Calculated properties

crystal & system & method & remark & result \\
\hline
amorphous InGaZnO4 with a low mass density of 5.24 g cm⁻³ & O atom (of a hydroxyl; neighbours In at 2.17 Å (which has 6 O), In at 2.17 Å (6 O); H at 0.973 Å; 0.97 Å from the defect) at interstitial H (charge +1; as a hydroxyl; nearest metals In at 2.4 Å, In at 2.6 Å, Ga at 2.9 Å, Ga at 3.0 Å and Zn at 3.2 Å), 1 eV broadening, energy scale calibrated to ZnO's measured peak & r2SCAN with half a core hole & not checked against measurements; a learned potential made the glass & cross section at the 1st of 3 maxima in the O K-edge NEXAFS spectrum 0.90 Mb; O K-edge XANES peak height (absolute cross section, 2nd of 3 peaks) 1.17 Mb; O K-edge XAS peak height (absolute cross section, 3rd of 3 peaks) 0.98 Mb \\
amorphous In-Ga oxide (In:Ga = 2:1) & O atom (neighbours Ga at 1.94 Å (which has 5 O), Ga at 2.07 Å (5 O), In at 2.08 Å (5 O), In at 2.36 Å (6 O)), defect-free, quenched sample 4, 1 eV broadening, energy scale calibrated to ZnO's measured peak & r2SCAN with half a core hole & not checked against measurements; a learned potential made the glass & cross section at the 1st of 3 maxima in the O K-edge NEXAFS spectrum 0.98 Mb; O K-edge XANES peak height (absolute cross section, 2nd of 3 peaks) 0.77 Mb; O K-edge XAS peak height (absolute cross section, 3rd of 3 peaks) 1.16 Mb \\
amorphous In-Zn-O with In:Zn = 2:1 & O atom (neighbours Zn at 2.08 Å (which has 5 O), In at 2.11 Å (6 O), In at 2.11 Å (5 O), In at 2.50 Å (6 O)), defect-free, quenched sample 5, 1 eV broadening, energy scale calibrated to ZnO's measured peak & r2SCAN with a full core hole & not checked against measurements; a learned potential made the glass & cross section at the 1st of 3 maxima in the O K-edge NEXAFS spectrum 1.20 Mb; O K-edge XANES peak height (absolute cross section, 2nd of 3 peaks) 0.85 Mb; O K-edge XAS peak height (absolute cross section, 3rd of 3 peaks) 0.56 Mb \\
amorphous In-Zn-O with In:Zn = 1:2 & O atom (neighbours Zn at 2.04 Å (which has 4 O), Zn at 2.08 Å (4 O), In at 2.19 Å (4 O), In at 2.20 Å (6 O); 2.49 Å from the defect) at an O vacancy (charge +2; the missing O was bonded to 4 In; nearest metals In at 2.4 Å, In at 2.4 Å, In at 2.5 Å, In at 2.7 Å and Zn at 3.0 Å), 1 eV broadening, energy scale calibrated to ZnO's measured peak & r2SCAN with a full core hole & not checked against measurements; a learned potential made the glass; the structure isn't a minimum in HSE06 & cross section at the 1st of 2 maxima in the O K-edge NEXAFS spectrum 1.04 Mb; O K-edge XANES peak height (absolute cross section, 2nd of 2 peaks) 0.64 Mb \\
amorphous Ga-Zn-O with Ga:Zn = 1:5 & O atom (neighbours Zn at 1.87 Å (which has 4 O), Zn at 1.92 Å (5 O), Zn at 1.92 Å (4 O), Zn at 2.08 Å (5 O)), defect-free, quenched sample 4, 1 eV broadening, energy scale calibrated to ZnO's measured peak & r2SCAN with half a core hole & not checked against measurements; a learned potential made the glass & cross section at the 1st of 3 maxima in the O K-edge NEXAFS spectrum 1.19 Mb; O K-edge XANES peak height (absolute cross section, 2nd of 3 peaks) 0.67 Mb; O K-edge XAS peak height (absolute cross section, 3rd of 3 peaks) 0.63 Mb \\